Ti4Co7Ge6 [Im-3m], Cu substituting for Co (6-fold site), 1 in 14 / GGA-PBEsol (remark: doubtful) / near-Fermi-level density of states (DOS, window half-width ≈ 0.4 eV) 0.728 states/eV per atom
hexagonal C<sub>2</sub>HfN<sub>2</sub>Nb<sub>3</sub> [P-6m2], oxygen at the nitrogen position, 1 in 8 / GGA-PBE / near-Fermi-level density of states (DOS, window half-width ≈ 0.4 eV) 0.370 states/eV per atom
monoclinic C<sub>3</sub>Ge<sub>2</sub>Si<sub>4</sub>Sn [Cm], gallium at the silicon position (site 4 of 4), 1 in 12 / GGA-PBEsol / near-Fermi-level density of states (DOS, window half-width ≈ 0.4 eV) 0.173 states/eV per atom
cubic PbNbO<sub>3</sub> (lead niobium oxide) [Pm-3m] / LDA / near-Fermi-level density of states (DOS, window half-width ≈ 0.4 eV) 0.374 states/eV per atom